Computed values

| formula | symmetry | system | method | remark | result |
|---|---|---|---|---|---|
| SrPdP | I41md | (100)-oriented surface, 8.4 Å thick film | r2SCAN+SOC | - | density of states within about 0.2 eV of the Fermi level 0.618 states/eV per atom |
| ScAuAg | P4/nmm | (100)-oriented surface, 3.5 Å thick film | mTASK | - | density of states within about 0.2 eV of the Fermi level 0.724 states/eV per atom |
| TaNbSi | - | (110) film, thickness ≈ 9 Å, indexed as {112} in the underlying tetragonal cell, Hf substituted for the outermost Ta | hybrid DFT (HSE06) | - | density of states within about 0.2 eV of the Fermi level 0.495 states/eV per atom |
| Ni2CuAl | Pmmm | (110)-oriented surface, 8.2 Å thick film | DFT (PBEsol) | - | density of states within about 0.2 eV of the Fermi level 0.443 states/eV per atom |
| Y2PtSi | P21/m | (001) surface, 21.9 Å film | hybrid DFT (HSE06) | - | density of states within about 0.2 eV of the Fermi level 0.236 states/eV per atom |
| La2Ni2Ga | C2/c | (010)-oriented surface, 8.2 Å thick film | hybrid DFT (HSE06) | - | density of states within about 0.2 eV of the Fermi level 0.553 states/eV per atom |
| CaMnFeSi2 | I-4m2 | (100)-oriented surface, 7.7 Å thick film | DFT (r2SCAN) | - | density of states within about 0.2 eV of the Fermi level 0.523 states/eV per atom; largest spin moment on one atom 3.496 μB |
| Ta4WCr | P4/mmm | - | DFT (r2SCAN) | - | density of states within about 0.2 eV of the Fermi level 1.018 states/eV per atom |
| MgAg2Cu | I4/mmm | (100)-oriented surface, 6.0 Å thick film | TM | - | density of states within about 0.2 eV of the Fermi level 0.343 states/eV per atom |
| Zr2TiNbN4 | P4mm | (110) surface, 6.7 Å film | DFT (r2SCAN) | doubtful | density of states within about 0.2 eV of the Fermi level 0.425 states/eV per atom |
| Ta2Nb5 | - | (0001) film, slab thickness ca. 13 Å, Miller indices {111} in the underlying cubic lattice, V substitution at the outermost Ta positions | hybrid DFT (HSE06) | doubtful: the result may owe much to the strain of another method's geometry | density of states within about 0.2 eV of the Fermi level 0.876 states/eV per atom; spin polarisation near the Fermi level 5.32 %; largest spin moment on one atom 2.114 μB |
| LaIr2Al2 | - | (100) film, ca. 8 Å thick, in the ordered crystal's own setting, outermost Al sites occupied by In | DFT (r2SCAN) | - | density of states within about 0.2 eV of the Fermi level 0.434 states/eV per atom |